Calculated properties

At the GGA-PBEsol level, ordered LaCuAl0.5Ga2.5 (Amm2) shows a volume per atom of 18.7 Å^3/atom.